Ba/Hf co-doped SrTiO3 perovskite (2 Ba replacing Sr and 2 Hf replacing Ti per 8 f.u.), one quasi-random cell, stress-free, space group Cc
functional: r2SCAN+rVV10
remark: not checked against measurements
mean Ba–X distance (X = bonded atom): 2.828 angstrom
shortest Ba–ligand distance: 2.699 angstrom
Ba effective coordination number: 11.3
greatest distance of any Ba atom from its ideal site: 0.11 angstrom
mean Sr–X distance (X = bonded atom): 2.743 angstrom
shortest Sr–ligand distance: 2.543 angstrom